DFT results

compound & symmetry & case & functional & remark & conduction band minimum below the vacuum level [eV] \\
\hline
Ge1 Si1 Sn2 & P2_1/m & (001) surface plane, H-capped slab of thickness 20.9 Å & DFT (PBEsol) & - & 4.2 \\
Cd3 Mg2 S3 Se2 & R3m & (11-20) surface plane, film thickness 8.3 Å & DFT (PBEsol) & - & 4.0 \\
Br1 Cl2 Rb1 Sr1 & P4/mbm & (100) surface plane, film thickness 7.6 Å & DFT (PBEsol) & - & 2.1 \\
Bi2 Br2 Mg1 Mn1 S4 & C2/m & (010) surface plane, film thickness 7.8 Å & DFT (PBEsol) & not the ground state & 4.2 \\
Ge2O3 & R-3 & sheet, 2 layers & mBEEF & - & 2.4 \\
N2 Sc1 Ta1 & P6_3/mmc & (11-20) surface plane, film thickness 6.1 Å & r2SCAN meta-GGA & - & 3.5 \\
Ag1 Rb1 S3 & C2/c & (001) surface plane, film thickness 10.5 Å & HSE06 hybrid DFT & - & 2.5 \\
Cu1 Ge1 P1 S1 & R3m & (11-20) surface plane, film thickness 9.3 Å & HISS & - & 4.7 \\
As2 Na2 Th1 & P-3m1 & (10-11) surface plane, film thickness 6.9 Å & r2SCAN meta-GGA & - & 2.4 \\
Pb5CdS6 & P-3m1 & (10-10) surface, 3.6 Å film & DFT (PBEsol) & - & 3.7 \\
Mg3 O4 Zn1 & P4/nmm & (100) surface plane, film thickness 4.5 Å & HSE06 hybrid DFT & - & 3.1 \\
Ag2 Ge1 K2 S4 & Fddd & (001) surface plane, film thickness 10.4 Å & DFT (PBEsol) & - & 2.9 \\
Al2 B2 P3 Sb1 & R3m & (11-20) surface plane, film thickness 9.1 Å & DFT (PBEsol) & - & 4.7 \\
Al1 Mo2 N4 W1 & P3m1 & (11-20) surface plane, film thickness 5.9 Å & DFT (PBEsol) & - & 3.9 \\
TaGaOCl4 & C2 & sheet, 1 layer & r2SCAN meta-GGA & - & 5.0 \\
Na3Ba3As2Bi & - & (10-10) film, about 7 Å thick (on the ordered crystal's own axes) & HSE06 hybrid DFT & - & 1.8 \\